Simulation summary

crystal & symmetry & system & functional & remark & result \\
\hline
Hf4ZrS6Se4 & P3m1 & neutral Se-on-S antisite (site 1 of 6), 45-atom cell, from the pure elements & HSE06+D3(BJ) & doubtful: it includes the strain energy of another functional's geometry & ΔEf 0.47 eV \\
NbMoSe4 & C2/m & sheet, 2 layers & r2SCAN+D3(BJ) & - & cleaving energy 0.50 J/m^2 \\
BeCd2SeTe2(100) surface & I-4m2 & 6.4 Å film & hybrid DFT (HSE06) & - & calculated smallest direct gap 2.186 eV \\
SrZn2InGa & Imm2 & (100) surface, 8.7 Å film & MACE-MPA-0 (machine-learned potential) & - & surface energy σ 0.71 J/m^2 \\
KAgSe & P4/nmm & Cd substituting for Ag, 1 in 8 & PET-OMAD-S (machine-learned potential) & - & energy of substitution -0.10 eV \\
Sr2GeS4 & Fddd & - & DFT (r2SCAN) & - & ΔHf -1.61 eV per atom \\
Pt8Al & I4/mmm & - & MEAM (force field) & - & V/N 14.8 Å³ per atom \\
In2Al3N5 & C2 & (100) surface, 3.6 Å film & DFT (r2SCAN) & - & surface energy σ 2.22 J/m^2 \\